Calculated properties

[r²SCAN+rVV10 with HSE06 band edges] SrN6 (113) on a CuGaSe2 (101) substrate: barrier height for holes going from SrN6 to CuGaSe2 = -2.01 eV, barrier height for electrons going from CuGaSe2 to SrN6 = 1.54 eV
[r²SCAN+rVV10 with HSE06 band edges] R-3m B(01-12) on Pna21 BeSiN2(010): barrier height for holes going from B to BeSiN2 = 3.58 eV, barrier height for electrons going from BeSiN2 to B = -0.872 eV
[r²SCAN+rVV10 with HSE06 band edges] Fm-3m NaBr(100) on Fm-3m K2Te(111): barrier height for holes going from NaBr to K2Te = -2.52 eV, barrier height for electrons going from K2Te to NaBr = 0.0400 eV
[r²SCAN+rVV10 with HSE06 band edges] Sr2Sn (100) on a tetragonal ZrO2 (001) substrate: barrier height for holes going from Sr2Sn to ZrO2 = 5.53 eV, barrier height for electrons going from ZrO2 to Sr2Sn = 0.364 eV
[r²SCAN+rVV10 with HSE06 band edges] CuBr (100) on a monoclinic Al2O3 (100) substrate: barrier height for holes going from CuBr to Al2O3 = 2.64 eV, barrier height for electrons going from Al2O3 to CuBr = -1.81 eV
[r²SCAN+rVV10 with HSE06 band edges] P-3m1 MgCl2(0001) on P-4m2 HgCdTe2(112) [zincblende (110)], fit 2: barrier height for holes going from MgCl2 to HgCdTe2 = -3.79 eV, barrier height for electrons going from HgCdTe2 to MgCl2 = 2.78 eV
[r²SCAN+rVV10 with HSE06 band edges] MgF2 (100) on a Te2SO7 (010) substrate: barrier height for holes going from MgF2 to Te2SO7 = -1.65 eV, barrier height for electrons going from Te2SO7 to MgF2 = 3.16 eV
[r²SCAN+rVV10 with HSE06 band edges] F-43m CuCl(100) on Cmc21 Bi2SiO5(100): barrier height for holes going from CuCl to Bi2SiO5 = 2.65 eV, barrier height for electrons going from Bi2SiO5 to CuCl = 1.28 eV
[r²SCAN+rVV10 with HSE06 band edges] Fm-3m ThO2(110) on P21/c LaTaO4(100): barrier height for holes going from ThO2 to LaTaO4 = 0.358 eV, barrier height for electrons going from LaTaO4 to ThO2 = 1.39 eV
[r²SCAN+rVV10 with HSE06 band edges] Sr2NBr (10-14) on a CaMg2As2 (0001) substrate: barrier height for holes going from Sr2NBr to CaMg2As2 = -0.961 eV, barrier height for electrons going from CaMg2As2 to Sr2NBr = 0.0749 eV
[r²SCAN+rVV10 with HSE06 band edges] monoclinic Ga2O3 (100) on an Y6WO12 (11-20) substrate: barrier height for holes going from Ga2O3 to Y6WO12 = -1.62 eV, barrier height for electrons going from Y6WO12 to Ga2O3 = -1.87 eV
[r²SCAN+rVV10 with HSE06 band edges] P63/mmc WSe2(0001) on R-3m Ba3V2O8(0001): barrier height for holes going from WSe2 to Ba3V2O8 = 0.701 eV, barrier height for electrons going from Ba3V2O8 to WSe2 = -3.23 eV